Computed values

K2AlF6, (10-10) surface slab, around 10 Å in thickness, indices relative to the ordered structure's axes
functional: TM
density of states within about 0.2 eV of the Fermi level: 1.479 states/eV per atom

rhombohedral Pd2NiAu (11-20) surface (R-3m), 6.9 Å thick
functional: HSE12s
density of states within about 0.2 eV of the Fermi level: 0.261 states/eV per atom
spin polarisation near the Fermi level: 2.13 %
largest spin moment on one atom: 1.627 μB

tetragonal LaRh2P2 (I4/mmm)
functional: HISS
density of states within about 0.2 eV of the Fermi level: 0.264 states/eV per atom

hexagonal BaY3Ru (10-10) surface (P6_3/mmc), 13.4 Å thick
functional: HSE06
density of states within about 0.2 eV of the Fermi level: 0.962 states/eV per atom